When BaSrTiTe2Se2 in P21 is calculated with HSE06 (remark: doubtful: the cell and its end members may not have kept one structure), the energy relative to the composition-weighted average of BaSrTiSe$_4$ and BaSrTiTe$_4$ in their P21/m forms is 4.454 meV per atom.

When Ba$_2$Sr$_2$Ti$_2$Te$_7$Se in P1 is calculated with AM05 (remark: doubtful: it includes the strain energy of another functional's geometry), the energy relative to the composition-weighted average of BaSrTiSe$_4$ and BaSrTiTe$_4$ in their P21/m forms is -2.199 meV per atom.